First-principles data

At the a collision-limit estimate on ωB97M(2)//PBE0-D3(BJ) level, the gas-phase reaction TaCl2(NH2)3 → TaCl2(NH2)2 + NH2 (remark: not checked against measurements) shows a log₁₀ of the upper-bound high-pressure-limit rate coefficient in s⁻¹ at 200 °C of -20.5, a log₁₀ of the upper-bound high-pressure-limit rate coefficient in s⁻¹ at 300 °C of -13.6 and a log₁₀ of the upper-bound high-pressure-limit rate coefficient in s⁻¹ at 400 °C of -8.8. According to a collision-limit estimate on CCSD(T)//PBE0-D3(BJ), the gas-phase reaction ZrCl3(NEtMe) → ZrCl2(NEtMe) + Cl (remark: not checked against measurements) has a log₁₀ of the upper-bound high-pressure-limit rate coefficient in s⁻¹ at 200 °C of -36.5, a log₁₀ of the upper-bound high-pressure-limit rate coefficient in s⁻¹ at 300 °C of -27.2 and a log₁₀ of the upper-bound high-pressure-limit rate coefficient in s⁻¹ at 400 °C of -20.7. According to a collision-limit estimate on ωB97M-V//PBE0-D3(BJ), the gas-phase reaction GeH3(OtBu) → GeH3 + OtBu (remark: not checked against measurements) has a log₁₀ of the upper-bound high-pressure-limit rate coefficient in s⁻¹ at 200 °C of -21.1, a log₁₀ of the upper-bound high-pressure-limit rate coefficient in s⁻¹ at 300 °C of -14.2 and a log₁₀ of the upper-bound high-pressure-limit rate coefficient in s⁻¹ at 400 °C of -9.4. According to a collision-limit estimate on ωB97M-V//PBE0-D3(BJ), the gas-phase reaction ZrMe → Zr + Me (remark: not checked against measurements; a ground state's spin is unsure; spin-orbit coupling is treated only roughly) has a log₁₀ of the upper-bound high-pressure-limit rate coefficient in s⁻¹ at 200 °C of -12.0, a log₁₀ of the upper-bound high-pressure-limit rate coefficient in s⁻¹ at 300 °C of -7.2 and a log₁₀ of the upper-bound high-pressure-limit rate coefficient in s⁻¹ at 400 °C of -3.8. At the a collision-limit estimate on r2SCAN-D4//PBE0-D3(BJ) level, the gas-phase reaction [In(NEtMe)]2 → 2 In(NEtMe) (remark: not checked against measurements) shows a log₁₀ of the upper-bound high-pressure-limit rate coefficient in s⁻¹ at 200 °C of 6.8, a log₁₀ of the upper-bound high-pressure-limit rate coefficient in s⁻¹ at 300 °C of 9.0 and a log₁₀ of the upper-bound high-pressure-limit rate coefficient in s⁻¹ at 400 °C of 10.6. According to a collision-limit estimate on r2SCAN-D4//PBE0-D3(BJ), the gas-phase reaction Cr(C6H6)(CO)3 → Cr(CO)3 + C6H6 (remark: not checked against measurements; a ground state's spin is unsure) has a log₁₀ of the upper-bound high-pressure-limit rate coefficient in s⁻¹ at 200 °C of -12.6, a log₁₀ of the upper-bound high-pressure-limit rate coefficient in s⁻¹ at 300 °C of -6.7 and a log₁₀ of the upper-bound high-pressure-limit rate coefficient in s⁻¹ at 400 °C of -2.5. At the a collision-limit estimate on CCSD(T)//PBE0-D3(BJ) level, the gas-phase reaction [LiF]2 → 2 LiF (remark: not checked against measurements) shows a log₁₀ of the upper-bound high-pressure-limit rate coefficient in s⁻¹ at 200 °C of -11.0, a log₁₀ of the upper-bound high-pressure-limit rate coefficient in s⁻¹ at 300 °C of -6.2 and a log₁₀ of the upper-bound high-pressure-limit rate coefficient in s⁻¹ at 400 °C of -2.8. According to a collision-limit estimate on ωB97M(2)//PBE0-D3(BJ), the gas-phase reaction La(hmds)3 → La(hmds)2 + hmds (hmds: bis(trimethylsilyl)amido) (remark: not checked against measurements) has a log₁₀ of the upper-bound high-pressure-limit rate coefficient in s⁻¹ at 200 °C of -31.7, a log₁₀ of the upper-bound high-pressure-limit rate coefficient in s⁻¹ at 300 °C of -22.2 and a log₁₀ of the upper-bound high-pressure-limit rate coefficient in s⁻¹ at 400 °C of -15.5. At the a collision-limit estimate on CCSD(T)//PBE0-D3(BJ) level, the gas-phase reaction Zr(allyl)Cl3 → ZrCl3 + allyl (remark: not checked against measurements; the program warned about an electronic state) shows a log₁₀ of the upper-bound high-pressure-limit rate coefficient in s⁻¹ at 200 °C of -10.8, a log₁₀ of the upper-bound high-pressure-limit rate coefficient in s⁻¹ at 300 °C of -5.7 and a log₁₀ of the upper-bound high-pressure-limit rate coefficient in s⁻¹ at 400 °C of -2.1. At the a collision-limit estimate on r2SCAN-D4//PBE0-D3(BJ) level, the gas-phase reaction MoF5(OiPr) → MoF5 + OiPr (remark: not checked against measurements) shows a log₁₀ of the upper-bound high-pressure-limit rate coefficient in s⁻¹ at 200 °C of -13.2, a log₁₀ of the upper-bound high-pressure-limit rate coefficient in s⁻¹ at 300 °C of -7.4 and a log₁₀ of the upper-bound high-pressure-limit rate coefficient in s⁻¹ at 400 °C of -3.3. According to a collision-limit estimate on ωB97M(2)//PBE0-D3(BJ), the gas-phase reaction PMe2(iPr) → PMe2 + iPr (remark: not checked against measurements) has a log₁₀ of the upper-bound high-pressure-limit rate coefficient in s⁻¹ at 200 °C of -12.4, a log₁₀ of the upper-bound high-pressure-limit rate coefficient in s⁻¹ at 300 °C of -6.7 and a log₁₀ of the upper-bound high-pressure-limit rate coefficient in s⁻¹ at 400 °C of -2.8. At the a collision-limit estimate on ωB97M(2)//PBE0-D3(BJ) level, the gas-phase reaction SiCl2(OiPr)2 → SiCl2(OiPr) + OiPr (remark: not checked against measurements) shows a log₁₀ of the upper-bound high-pressure-limit rate coefficient in s⁻¹ at 200 °C of -35.7, a log₁₀ of the upper-bound high-pressure-limit rate coefficient in s⁻¹ at 300 °C of -25.8 and a log₁₀ of the upper-bound high-pressure-limit rate coefficient in s⁻¹ at 400 °C of -18.8. According to a collision-limit estimate on ωB97M-V//PBE0-D3(BJ), the gas-phase reaction LaCl3(NHMe2) → LaCl3 + HNMe2 (remark: not checked against measurements) has a log₁₀ of the upper-bound high-pressure-limit rate coefficient in s⁻¹ at 200 °C of 3.5, a log₁₀ of the upper-bound high-pressure-limit rate coefficient in s⁻¹ at 300 °C of 6.1 and a log₁₀ of the upper-bound high-pressure-limit rate coefficient in s⁻¹ at 400 °C of 8.0. According to a collision-limit estimate on CCSD(T)//PBE0-D3(BJ), the gas-phase reaction AsMe2(iBu) → AsMe2 + iBu (remark: not checked against measurements) has a log₁₀ of the upper-bound high-pressure-limit rate coefficient in s⁻¹ at 200 °C of -9.5, a log₁₀ of the upper-bound high-pressure-limit rate coefficient in s⁻¹ at 300 °C of -4.4 and a log₁₀ of the upper-bound high-pressure-limit rate coefficient in s⁻¹ at 400 °C of -0.8. According to a collision-limit estimate on CCSD(T)//PBE0-D3(BJ), the gas-phase reaction Hf(MeCp)Cl3 → Hf(MeCp)Cl2 + Cl (remark: not checked against measurements) has a log₁₀ of the upper-bound high-pressure-limit rate coefficient in s⁻¹ at 200 °C of -36.4, a log₁₀ of the upper-bound high-pressure-limit rate coefficient in s⁻¹ at 300 °C of -27.1 and a log₁₀ of the upper-bound high-pressure-limit rate coefficient in s⁻¹ at 400 °C of -20.6. At the a collision-limit estimate on ωB97M(2)//PBE0-D3(BJ) level, the gas-phase reaction InF2(OH) → InF(OH) + F (remark: not checked against measurements) shows a log₁₀ of the upper-bound high-pressure-limit rate coefficient in s⁻¹ at 200 °C of -31.1, a log₁₀ of the upper-bound high-pressure-limit rate coefficient in s⁻¹ at 300 °C of -22.7 and a log₁₀ of the upper-bound high-pressure-limit rate coefficient in s⁻¹ at 400 °C of -16.8. According to a collision-limit estimate on ωB97M(2)//PBE0-D3(BJ), the gas-phase reaction BiH3 → BiH2 + H (remark: not checked against measurements) has a log₁₀ of the upper-bound high-pressure-limit rate coefficient in s⁻¹ at 200 °C of -10.3, a log₁₀ of the upper-bound high-pressure-limit rate coefficient in s⁻¹ at 300 °C of -5.6 and a log₁₀ of the upper-bound high-pressure-limit rate coefficient in s⁻¹ at 400 °C of -2.3. According to a collision-limit estimate on CCSD(T)//PBE0-D3(BJ), the gas-phase reaction Se(tBu)2 → Se(tBu) + tBu (remark: not checked against measurements) has a log₁₀ of the upper-bound high-pressure-limit rate coefficient in s⁻¹ at 200 °C of -6.3, a log₁₀ of the upper-bound high-pressure-limit rate coefficient in s⁻¹ at 300 °C of -1.6 and a log₁₀ of the upper-bound high-pressure-limit rate coefficient in s⁻¹ at 400 °C of 1.6. At the a collision-limit estimate on PBE0-D3(BJ) level, the gas-phase reaction Al(dmp)3 → Al(dmp)2 + dmp (dmp: 3-dimethylaminopropyl) (remark: not checked against measurements) shows a log₁₀ of the upper-bound high-pressure-limit rate coefficient in s⁻¹ at 200 °C of -13.0, a log₁₀ of the upper-bound high-pressure-limit rate coefficient in s⁻¹ at 300 °C of -6.9 and a log₁₀ of the upper-bound high-pressure-limit rate coefficient in s⁻¹ at 400 °C of -2.5. At the a collision-limit estimate on r2SCAN-D4//PBE0-D3(BJ) level, the gas-phase reaction GaCpCl2 → GaCl2 + Cp (remark: not checked against measurements) shows a log₁₀ of the upper-bound high-pressure-limit rate coefficient in s⁻¹ at 200 °C of -7.4, a log₁₀ of the upper-bound high-pressure-limit rate coefficient in s⁻¹ at 300 °C of -2.6 and a log₁₀ of the upper-bound high-pressure-limit rate coefficient in s⁻¹ at 400 °C of 0.7. According to a collision-limit estimate on CCSD(T)//PBE0-D3(BJ), the gas-phase reaction MgCp(OtBu) → MgCp + OtBu (remark: not checked against measurements) has a log₁₀ of the upper-bound high-pressure-limit rate coefficient in s⁻¹ at 200 °C of -26.5, a log₁₀ of the upper-bound high-pressure-limit rate coefficient in s⁻¹ at 300 °C of -18.5 and a log₁₀ of the upper-bound high-pressure-limit rate coefficient in s⁻¹ at 400 °C of -12.9. At the a collision-limit estimate on PBE0-D3(BJ) level, the gas-phase reaction SnCl3(OAc) → SnCl3 + OAc (remark: not checked against measurements) shows a log₁₀ of the upper-bound high-pressure-limit rate coefficient in s⁻¹ at 200 °C of -16.5, a log₁₀ of the upper-bound high-pressure-limit rate coefficient in s⁻¹ at 300 °C of -10.2 and a log₁₀ of the upper-bound high-pressure-limit rate coefficient in s⁻¹ at 400 °C of -5.7. According to a collision-limit estimate on CCSD(T)//PBE0-D3(BJ), the gas-phase reaction Pt(CO)3(py) → Pt(CO)2(py) + CO (py: pyridine) (remark: not checked against measurements) has a log₁₀ of the upper-bound high-pressure-limit rate coefficient in s⁻¹ at 200 °C of 12.1. According to a collision-limit estimate on PBE0-D3(BJ), the gas-phase reaction La(acnac)3 → La(acnac)2 + acnac (acnac: 4-methylamino-3-penten-2-onato) (remark: not checked against measurements; the functionals disagree widely) has a log₁₀ of the upper-bound high-pressure-limit rate coefficient in s⁻¹ at 200 °C of -28.0, a log₁₀ of the upper-bound high-pressure-limit rate coefficient in s⁻¹ at 300 °C of -19.5 and a log₁₀ of the upper-bound high-pressure-limit rate coefficient in s⁻¹ at 400 °C of -13.5.